{"formula": "cubic Na(110)/hexagonal Nb3Se4(10-10) junction", "xc": "r2SCAN+rVV10", "work per unit area to separate the interface into two free surfaces [J m⁻²]": 1.17, "d_min (film–substrate) [Å]": 2.83, "ΔΦ (Na relative to Nb3Se4) [eV]": -2.01}
{"formula": "Pa-3 CoS2(100) on Pnma Ca2GeO4(010)", "xc": "r2SCAN+rVV10", "remark": "this method failed a lab check: work of separation", "work per unit area to separate the interface into two free surfaces [J m⁻²]": 0.63}
{"formula": "cubic Nb(110)/hexagonal Ti3Se4(11-20) junction", "xc": "r2SCAN+rVV10", "work per unit area to separate the interface into two free surfaces [J m⁻²]": 2.11, "d_min (film–substrate) [Å]": 2.53, "ΔΦ (Nb relative to Ti3Se4) [eV]": 0.24}
{"formula": "hexagonal Lu(0001)/tetragonal BaHfN2(001) junction", "xc": "r2SCAN+rVV10", "remark": "this method failed a lab check: work of separation", "work per unit area to separate the interface into two free surfaces [J m⁻²]": 1.53}
{"formula": "cubic Cr(110)/hexagonal WSe2(0001) junction", "xc": "r2SCAN+rVV10", "remark": "this method failed a lab check: work of separation", "work per unit area to separate the interface into two free surfaces [J m⁻²]": 1.23}
{"formula": "tetragonal IrO2(100)/orthorhombic Ag2GeO3(011) junction", "xc": "r2SCAN+rVV10", "remark": "this method failed a lab check: work of separation", "work per unit area to separate the interface into two free surfaces [J m⁻²]": 1.89}
{"formula": "tetragonal NbAs(101)/trigonal HfSe2(0001) junction", "xc": "r2SCAN+rVV10", "remark": "this method failed a lab check: work of separation", "work per unit area to separate the interface into two free surfaces [J m⁻²]": 0.56}
{"formula": "C2/m MgV2O6(001) on I-42d CuInSe2(110)", "xc": "r2SCAN+rVV10", "work per unit area to separate the interface into two free surfaces [J m⁻²]": 0.55, "d_min (film–substrate) [Å]": 2.10, "interface dipole potential [eV]": -0.15}
{"formula": "tetragonal ZrSiS(001)/tetragonal CaMoO4(001) junction", "xc": "r2SCAN+rVV10", "remark": "this method failed a lab check: work of separation", "work per unit area to separate the interface into two free surfaces [J m⁻²]": 1.15}
{"formula": "cubic LaMg2(100)/tetragonal MnGa(001) junction", "xc": "r2SCAN+rVV10", "work per unit area to separate the interface into two free surfaces [J m⁻²]": 2.29, "d_min (film–substrate) [Å]": 2.65}
{"formula": "tetragonal Sn(110)/orthorhombic Sb2Se3(100) junction", "xc": "r2SCAN+rVV10", "remark": "this method failed a lab check: work of separation", "work per unit area to separate the interface into two free surfaces [J m⁻²]": 0.42}
{"formula": "cubic FeNi3(111)/cubic Cu(111) junction", "xc": "r2SCAN+rVV10", "work per unit area to separate the interface into two free surfaces [J m⁻²]": 4.20, "d_min (film–substrate) [Å]": 2.50, "ΔΦ (FeNi3 relative to Cu) [eV]": 0.15}